With SevenNet-0 (machine-learned potential), we obtain for Ca4 Mg1 S4 Te1 (#71) (remark: doubtful: the cell and its end members may not have kept one structure) a ΔE_mix vs. Immm Ca4MgS5 and Immm Ca4MgTe5 of 44.52 meV per atom.
With SCAN+rVV10, we obtain for Mo4S2TeSe5 (Pm) a ΔE_mix vs. Pmn21 Mo2STe3 and Pmn21 Mo2SSe3 of 6.317 meV per atom.